Simulation summary

aqueous [Al(H2PO2)(H2O)5]²⁺, octahedral, singlet, ligand bound by 1 O; ligand, in any protonation state: hypophosphite by B3LYP-D4/C-PCM with 12 explicit outer waters → Al–O(ligand) distance (mean) 1.876 angstrom, ⟨r(Al–OH2)⟩ 1.913 angstrom, number of hydrogen bonds donated to outer-sphere water molecules 9, number of solute–outer water hydrogen bonds with the solute as acceptor 2
Al(H3SiO4)(OH)(H2O)4⁺ (aq), octahedral, singlet, ligand bound by 1 O, protonated at O ×3; ligand, in any protonation state: silicate by B3LYP-D4/C-PCM with 12 explicit outer waters → Al–O(ligand) distance (mean) 1.831 angstrom, mean Al–O(hydroxido) bond length 1.834 angstrom, ⟨r(Al–OH2)⟩ 1.969 angstrom, number of hydrogen bonds donated to outer-sphere water molecules 8, number of solute–outer water hydrogen bonds with the solute as acceptor 6